DFT results

According to r²SCAN, Ca2MgPd4Sn3 [#115] has a mean Bader basin volume (Ca) of 15.2 Å³, a mean Bader basin volume (Mg) of 7.0 Å³, a mean Bader basin volume (Pd) of 26.6 Å³ and a mean Bader basin volume (Sn) of 25.2 Å³.

According to r²SCAN, Sr3GaN3 [#176] has a mean Bader basin volume (Sr) of 19.5 Å³, a mean Bader basin volume (Ga) of 14.7 Å³ and a mean Bader basin volume (N) of 20.4 Å³.

At the r²SCAN level, Ta2Zn3Ge [#194] shows a mean Bader basin volume (Ta) of 16.7 Å³, a mean Bader basin volume (Zn) of 12.7 Å³ and a mean Bader basin volume (Ge) of 16.4 Å³.

According to r²SCAN, Sc3Ti3In2 [#6] has a mean Bader basin volume (Sc) of 13.4 Å³, a mean Bader basin volume (Ti) of 19.7 Å³ and a mean Bader basin volume (In) of 34.0 Å³.